First-principles data

Within r²SCAN ΔSCF, the S-vacancy pair (SO–VZn) in wurtzite ZnO (charge 0, atom: O with 1 S at 1.76 Å and 3 Zn at 2.07 to 2.18 Å, 1.7 Å from the defect) (remark: such values missed their lab check) is found to have an O 1s binding energy shift with respect to the pristine bulk of 1.38 eV, an initial-state term of ΔE$_{B}$(O 1s) (defective minus perfect crystal) of 1.57 eV and a final-state contribution to the O 1s core-level shift relative to the perfect crystal of -0.19 eV.
the gas-phase DEA reaction CH$_{2}$=NH + e⁻ → HCNH + H⁻ (parent molecule: methanimine) was studied in r²SCAN-D4//ωB97X-D3(BJ) (remark: not checked against measurements), where its thermochemical onset at 0 K equals 3.19 eV.
Within rev-vdW-DF2, interstitial F in the Rh(111) subsurface (F areal density 1.8 nm⁻², energetically preferred site between 2.15 and 4.3 Å deep) (remark: metastable, as a structure with a displaced host atom lies lower) is found to have a lowest of the three F normal-mode frequencies in a rigid host of 398 cm^-1, an intermediate frequency among the three frozen-host vibrational modes of the fluorine atom of 398 cm^-1 and a highest of the three F normal-mode frequencies in a rigid host of 486 cm^-1.
Within r²SCAN+rVV10, a freestanding Hf$_{0.5}$Zr$_{0.5}$O$_{2}$ membrane with (010) faces and 6 cation layers, derived from the monoclinic P21/c polymorph (alternating planes of hafnium and zirconium, subjected to a biaxial strain of -1.5%, pristine surfaces) (remark: this method missed its lab check) is found to have a relative change in interlayer spacing from the bulk value for cation layers 1 and 2 (layer 1 at the face with the higher vacuum level) of -7.8 %, a relative change in interlayer spacing from the bulk value for cation layers 2 and 3 (layer 1 at the face with the higher vacuum level) of 2.1 %, a relative change in interlayer spacing from the bulk value for cation layers 3 and 4 (layer 1 at the face with the higher vacuum level) of -0.6 %, a relative change in interlayer spacing from the bulk value for cation layers 4 and 5 (layer 1 at the face with the higher vacuum level) of 1.9 % and a relative change in interlayer spacing from the bulk value for cation layers 5 and 6 (layer 1 at the face with the higher vacuum level) of -7.6 %.
The reaction Mo(CO)6 → Mo(CO)5* + CO on dried a-SiO$_{2}$ with strained, exposed Si sites and 1.4 free OH/nm² (supercell area 1.45 nm², p$_{gas}$ = 10 Pa) was studied in transition-state theory on optB88-vdW//r²SCAN+rVV10 (remark: r2SCAN+rVV10 missed its lab check on sticking probabilities; one patch of a glass that a learned potential made; the slab has a lower form), where its log10 of the site-normalised net rate (s⁻¹) at 150 °C, parallel reactions not considered equals -5.7, its log10 of the site-normalised net rate (s⁻¹) at 250 °C, parallel reactions not considered equals -4.6, its log10 of the site-normalised net rate (s⁻¹) at 350 °C, parallel reactions not considered equals -3.8 and its log10 of the site-normalised net rate (s⁻¹) at 450 °C, parallel reactions not considered equals -3.2.
Within PBE0-D3(BJ)/SMD//B3LYP-D4, acid hydrolysis of the Si–N bond in the silicon nitride cluster model Si(OH)$_{3}$-NHSiH$_{3}$ by H$_{3}$O⁺ in aqueous solution (3 added explicit waters, c(etchant) = 1 mol/L, associative path instead of the lowest path located) (remark: this method missed its lab check; ωB97M-V's Si-N barriers are far below those from measured etch rates) is found to have an overall free-energy barrier ΔG‡ (25 °C, largest climb from the reactants or any earlier minimum) of 46.4 kJ mol⁻¹.
an O vacancy near the interface of Si4O5N2 on Si(001) (0.8 Å into the amorphous Si4O5N2 from interface 1, total charge 0, reaction: among the atoms of Si-Si + H2, a step that breaks H-H and forms Si-H and Si-H) was studied in r²SCAN+rVV10 (remark: one path at one site in one model; a more direct path may be much lower; not checked against measurements), where its forward reaction barrier equals 0.70 eV and its barrier height for the reverse reaction equals 2.70 eV.
The reaction H* + H* → H2(g) (recombinative desorption) at a threefold atom at the trench's edge and the dimer atom that it bears (Ga-H and As-H) on otherwise clean GaAs(001)-β2(2×4) (2.55 nm² cell) was studied in transition-state theory on HSE06-D3(BJ)//r²SCAN+rVV10 (remark: r2SCAN+rVV10 missed its lab check on barriers; a higher saddle may lie on the way), where its log10 of the rate constant in s⁻¹ at 400 °C equals 1.4, its log10 of the rate constant in s⁻¹ at 550 °C equals 3.6 and its log10 of the rate constant in s⁻¹ at 700 °C equals 5.1.
Within rev-vdW-DF2//r²SCAN+rVV10, the reaction N(g) → N(surface) on initially bare Mo(100), after adsorbing 15.2 N per nm² (0.79 nm² cell) (remark: r2SCAN+rVV10 missed its lab check; a rebuilt layer, which a real surface needn't reach; r2SCAN+rVV10's magnetism here may be an artefact) is found to have a ΔE$_{r}$ averaged over coverage from 0 to this value of -6.66 eV.
KAu$_{3}$Sn$_{3}$ in Pmmn (structure optimized with r2SCAN, axes chosen so that c > b > a) was studied in r²SCAN + SOC, where its ballistic conductance per unit area across the (111) plane equals 0.362 ×10¹⁵ S/m².
V_O near the a-SiO$_{2}$/1L-MoS$_{2}$ interface (2.5 Å into the amorphous SiO2 from interface 1, total charge 0, reaction: Si-Si + H2O → Si-OH + H-Si) was studied in RPBE (remark: one path at one site in one model; the reactants have a lower arrangement; not checked against measurements), where its forward reaction barrier equals 1.09 eV and its reaction energy ΔE$_{r}$ (E$_{FS}$ − E$_{IS}$) equals -1.97 eV.
A substitutional Ag impurity at the Sn site (AgSn) in cassiterite (SnO$_{2}$) (ground-state configuration in each charge state) was studied in DD-r²SCAN (remark: not checked against measurements), where its relaxation volume (charge state -1, electron reservoir at the VBM) equals 3.5 Å^3 and its relaxation volume in charge state -1 with the Fermi level at the conduction band minimum equals -5.1 Å^3.